Simulation summary

According to r2SCAN, O4 Pt2 Y1 [I4₁/a] has a formation energy of -1.82 eV per atom.
According to r2SCAN+rVV10, LaEuI4 [C2/c] has a formation energy of -1.76 eV per atom.
At the r2SCAN level, Cu1 O8 P2 Zn2 [P-1] shows a formation energy of -2.00 eV per atom.
According to r2SCAN+rVV10, RbCeBr5 [C2/c] has a formation energy of -1.81 eV per atom.
At the r2SCAN level, Cs2S2O6 [P63mc] shows a formation energy of -1.78 eV per atom.
According to r2SCAN, Ir9 Nb2 V1 [P4/mmm] has a formation energy of -0.62 eV per atom.
According to r2SCAN, Au1 Mg1 P1 [P3m1] has a formation energy of -0.44 eV per atom.
According to r2SCAN+rVV10, Br4 Cd1 Li1 Tl1 [P2₁/m] has a formation energy of -1.16 eV per atom.
At the r2SCAN level, Au1 Bi1 Ti6 [Pm-3] shows a formation energy of -0.27 eV per atom.
At the r2SCAN level, Cd1 Np3 O12 Rb2 [C2/c] shows a formation energy of -2.53 eV per atom.
At the r2SCAN level, La3 Sn5 [Cmcm] shows a formation energy of -0.79 eV per atom.
At the r2SCAN+rVV10 level, KPdNpSe3 [Cmcm] shows a formation energy of -1.27 eV per atom.
At the r2SCAN level, As1 Ge2 Sc5 [I4/mcm] shows a formation energy of -0.93 eV per atom.
According to r2SCAN+rVV10, Bi1 Br6 In3 [P2₁/c] has a formation energy of -0.76 eV per atom.
At the r2SCAN+rVV10 level, C₂₁H₁₅ClO₂S [P-1] shows a formation energy of -0.06 eV per atom.
According to r2SCAN+rVV10, Cl1 Cu1 F2 [P-1] has a formation energy of -1.35 eV per atom.